Computed values

Rh₃Ir₅ [I-4m2] was studied in HSE06, where its DOS near E_F (about ±0.2 eV) equals 0.690 states/eV per atom.

Pd₂AgGe [P4/mmm] was studied in RPA@r²SCAN (remark: doubtful: it includes the strain energy of another functional's geometry), where its E_form equals -0.18 eV/atom.